Calculated properties

At the GGA-PBE level, a neutral vacancy on the In sublattice (site 2 of 3) in In<sub>3</sub>AlO<sub>6</sub> in #146 (40-atom host supercell) shows a net spin moment of the cell of 2.999 μB and a largest spin moment on one atom of 0.426 μB.

At the GGA-PBEsol level, a neutral Al vacancy in C15 ScAl2 in Fd-3m (24-atom cell, Sc-rich) shows a formation energy of 1.23 eV.

At the rev-vdW-DF2 level, a free-standing 2D crystal of HfZrS<sub>3</sub>Se in #6 (1L nanosheet) (remark: doubtful) shows an electron affinity of 5.50 eV.

At the HSE03 level, the SrSnN<sub>2</sub> (100) surface in #129 (thickness t = 4.0 Å) shows an electron affinity of 2.83 eV.

According to GGA-PBEsol, F replacing O (site 4 of 6) in W<sub>3</sub>MoO<sub>12</sub> in #75 (with 8.33% fluorine) has a lattice constant a of 5.356 Å, a lattice constant c of 7.731 Å and a mean distance from the doped site to its nearest neighbour of 2.009 Å.

According to rev-vdW-DF2, a sheet of CdCl2 has an ionization energy of 8.13 eV.

At the r²SCAN level, Cs<sub>3</sub>P<sub>2</sub>BrCl<sub>8</sub> in #12 shows a volume of 30.9 Å³/atom.

According to revPBE+D3(BJ), a free-standing 2D crystal of InGaSeTe in #160 (2 monolayers) has a computed band gap of 1.15 eV.

At the r²SCAN+rVV10 level, Bi replacing Te (site 3 of 6) in Hg<sub>2</sub>ZnTe<sub>3</sub> in #1 (1 out of 12) shows a computed gap between filled and empty levels of 0.000 eV.

According to GGA-PBE, MgGeAs2 in I-42d has a volume of 25.5 Å³/atom.

According to optB88-vdW, a neutral Na vacancy (site 1 of 2) in β-NaS in P63/mmc (under +1% of biaxial strain in the (0001) plane, 32-atom cell, Na-rich) (remark: doubtful: it includes the strain energy of another functional's geometry) has a formation energy of 2.79 eV.

At the WC level, spinel ZnIn2O4 in Fd-3m shows a volume of 12.7 Å³/atom.

At the GGA-PBEsol level, the (100) surface of PdNiGe2 in Pmn21 (3.5 Å film) shows a mean distance to the nearest neighbour of 2.437 Å, a distance between the film's outermost nuclei of 2.652 Å and a shortest distance between two atoms of 2.437 Å.

According to DFT-LDA, a neutral Zr-on-Nb antisite in Zr2NbMoN4 in Pmm2 (32-atom cell, from the pure elements) has a formation energy of -1.28 eV.

According to GGA-PBEsol, Mo substituting for Ti in TiHfCN in I-4m2 (1 in 8) has a density of states within about 0.4 eV of the Fermi level of 0.279 states/eV per atom.

At the PET-MAD-S 1.6 (machine-learned potential) level, InAlSbAs in P3m1 shows a volume of 28.9 Å³/atom.

At the GGA-PBEsol level, Li<sub>4</sub>I<sub>3</sub>Cl in #221 shows a formation energy of -1.46 eV/atom.

At the PBE+D3(BJ) level, NbW<sub>2</sub>MoSe<sub>8</sub> in #25 shows a lattice constant a of 3.318 Å, a lattice constant b of 12.64 Å and a lattice constant c of 5.748 Å.

At the GGA-PBE level, a neutral Al interstitial in Ga2AlAsSb2 in Cm (36-atom cell) shows a computed gap between filled and empty levels of 0.000 eV.

At the PET-OMat-S (machine-learned potential) level, Li<sub>2</sub>Zn<sub>2</sub>AsP in #115 shows an energy of mixing from LiZnP and LiZnAs in the F-43m structure of 5.002 meV/atom.

According to DFT-LDA, Li<sub>2</sub>BaCaH<sub>6</sub> in #225 has a volume of 10.4 Å³/atom.

At the GGA-PBE level, the V<sub>3</sub>B<sub>2</sub> (100) surface in #127 (thickness t = 8.6 Å) shows a work function of 4.13 eV.

At the r²SCAN level, GaAl<sub>5</sub>As<sub>2</sub>P<sub>4</sub> in #8 shows a density of states within about 0.4 eV of the Fermi level of 0.191 states/eV per atom.

According to DFT-LDA, a free-standing 2D crystal of InSbTe<sub>3</sub> in #160 (3 monolayers) (remark: doubtful) has a work function of 5.34 eV.